{"compound": "amorphous InGaZnO4 with a low mass density of 5.24 g cm⁻³", "system": "O atom (bonded to 1 In and 2 Ga; 3.28 Å from the defect) at interstitial H (charge -1; as a hydroxyl; nearest metals Ga at 2.5 Å, In at 2.6 Å, In at 2.9 Å, Ga at 2.9 Å and In at 3.0 Å)", "method": "HSE06 on r2SCAN geometries", "remark": "such values missed their lab check; a learned potential made the glass; metals trap two of the electrons, and in HSE06 such forms are almost never as stable as charge +1; includes a lasting rearrangement of the glass", "quadrupole coupling C_Q of ¹⁷O [MHz]": 5.19}
{"compound": "gas-phase ion-pair formation e⁻ + SiH(NMe2) → Si(NMe2)⁺ + H⁻ + e⁻", "method": "B2GP-PLYP-D3(BJ)//ωB97X-D3(BJ)", "remark": "not checked against measurements", "thermochemical threshold energy at 0 K [eV]": 8.96}
{"compound": "O at the coincidence interface of Mo(110) with Si-terminated 3C-SiC(111)", "system": "substituting for Mo 1.9 Å from the interface plane, one solute atom per 0.84 nm², matched at 6:5 surface cells, rotated by 19.5°, SiC strained by 2.3% and 0.2%", "method": "r2SCAN", "remark": "not checked against measurements; an idealized interface, with no sites tried inside the SiC; the solute relaxes over 1 Å off that site", "segregation energy from an interstitial site in bulk Mo (negative if bound) [eV]": -1.83}
{"compound": "gas-phase dissociative electron attachment e⁻ + Si(tBu)F2 → Si(tBu)F + F⁻", "method": "r2SCAN-D4//ωB97X-D3(BJ)", "remark": "not checked against measurements", "thermochemical threshold energy at 0 K [eV]": 2.23}
{"compound": "Si", "system": "Al in an interstitial position (Al_i)", "method": "DD-RSH-CAM + a hydrogenic model with r2SCAN's band mass", "remark": "a lower state may be missing; this method missed its lab check", "transition level above valence band (+1/0) [eV]": 1.06, "transition level below conduction band (+1/0) [eV]": 0.03, "observed": "Si (Fd-3m): defect level above the valence band = 0.17 eV (for Al, donor, interstitial, after irradiation)"}
{"compound": "perovskite-type SrTiO3", "system": "(111) film clamped to the lattice of SrNbO3, space group Cc, pseudocubic axes a ≤ b ≤ c, single domain at 0 K and fixed strain", "method": "LDA", "remark": "the same calculation in r2SCAN+rVV10 missed its lab check; seems to include a switch that may be irreversible; the cell is polar, so this may be a frozen ferroelectric's response; r2SCAN+rVV10 missed a lab check of how strain shifts anatase's soft mode; omits the quantum motion that keeps real SrTiO3 non-polar", "polarization induced by 1 MV/cm (normal to the film, in the softer sense) [μC/cm²]": 20.63, "energy density stored at 1 MV/cm (normal to the film, in the softer sense) [J/cm³]": 2.85}
{"compound": "TiSi2", "space_group": "Fddd, no. 70", "system": "freestanding 1.49 nm thick membrane with (001) surface orientation, made, slab of 7 atomic planes, indexed with a shortest and c longest", "method": "PBEsol on rescaled r2SCAN geometries", "density of states at the Fermi level [states/(eV atom)]": 0.409}
{"compound": "Cu2HfIn", "space_group": "Fm-3m, no. 225", "method": "LAK", "remark": "not checked against measurements", "ballistic conductance per area (across the (001) plane) [×10¹⁵ S/m²]": 0.552, "ballistic conductance per area (across the (110) plane) [×10¹⁵ S/m²]": 0.588, "ballistic conductance per area (across the (111) plane) [×10¹⁵ S/m²]": 0.629, "ballistic conductance per area (mean over all planes) [×10¹⁵ S/m²]": 0.593}
{"compound": "interstitial O in amorphous In-Ga-Zn oxide (In:Ga:Zn = 1:1:2)", "system": "at a site where it rests at charge 0 as a peroxide ion, with O bonded to Ga at 2.14 Å, Zn at 2.16 Å, In at 2.22 Å, and O bonded to Ga at 1.91 Å, Zn at 2.10 Å, Zn at 2.11 Å", "method": "HISS", "remark": "a learned potential made the glass; not checked against measurements, and a related check on crystals missed; a single hole may be bound too weakly; one site in one model", "effective correlation energy U [eV]": -0.95}
{"compound": "beta-Si3N4", "space_group": "P6_3/m, no. 176", "system": "Ta substitutional on Si (Ta_Si)", "method": "r2SCAN", "remark": "this charge state isn't settled", "distance from the Ta atom to its nearest neighbour, N (charge -4) [Å]": 1.83, "displacement of the Ta atom from the lattice site (charge -4) [Å]": 0.76}
{"compound": "NiAl", "space_group": "Pm-3m, no. 221", "system": "slip along [001] on the (110) plane, biaxially stretched by 2% in the plane", "method": "PBEsol on r2SCAN geometries", "remark": "not checked against measurements", "unstable stacking fault energy (relaxed only along the normal) [mJ/m²]": 1333}
{"compound": "180° domain wall parallel to (10-10) in Zn0.833Mg0.167O (wurtzite, P6_3mc)", "system": "IDB*-type inversion domain wall (zigzag), one random occupation of a 216-site cell", "method": "r2SCAN on r2SCAN+rVV10 geometries", "remark": "not checked against measurements", "wall energy [mJ/m²]": 161, "mean barrier for the wall to move one step, held flat [mJ/m²]": 227}
{"compound": "Gd,Ge-codoped t-ZrO2 (P42/nmc) with 6.25% Gd and 3.12% Ge on the cation sublattice and 1.56% of O sites vacant for charge compensation", "system": "zero external stress, random alloy modelled by one Zr29Gd2GeO63 SQS", "method": "r2SCAN+rVV10", "remark": "not checked against measurements", "Hill bulk modulus [GPa]": 202, "Hill shear modulus [GPa]": 71}
{"compound": "one sulfur atom incorporated on the molybdenum sublattice of Mo3Si at 0.6 Å below the silicon-terminated (110) face", "system": "S moves off-site on relaxation", "method": "BEEF-vdW on rescaled rev-vdW-DF2 geometries", "remark": "the same calculation in rev-vdW-DF2 missed its lab check on pure metals; metastable, as the impurity lies lower away from the site", "substitution energy (S taken from gaseous H2S minus H2, Mo returned to solid Mo) [eV]": 1.05, "segregation energy (from the like site 4.1 Å deep, negative if this site is favored) [eV]": -0.84}
{"compound": "silanol-terminated SiO2(101) in the α-cristobalite structure, α_OH = 4.9 OH/nm² (single silanols only)", "system": "reaction O-Hf(NEtMe)3* + Me2NNH2 → O-Hf(NEtMe)2(NHNMe2)* + HNEtMe (co-reactant's ligand exchange; following O-H* + Hf(NEtMe)4 → O-Hf(NEtMe)3* + HNEtMe; the grafted Hf is bonded to one O and one OH of the surface), A = 1.63 nm² per surface cell", "method": "r2SCAN+rVV10", "zero-point correction to the activation barrier (from the adsorbed state) [eV]": -0.03, "zero-point correction to the transition-state energy (relative to the separated reactants) [eV]": 0.01, "zero-point correction to the adsorption energy before reaction [eV]": 0.04, "zero-point correction to the reaction energy (from the separated reactants to the separated products) [eV]": 0.05}
{"compound": "the gas-phase reaction Si3H8 → SiH3SiH2 + SiH3", "method": "ωB97M-V//PBE0-D3(BJ)", "remark": "not checked against measurements", "reaction enthalpy at 298 K [kJ/mol]": 316.8}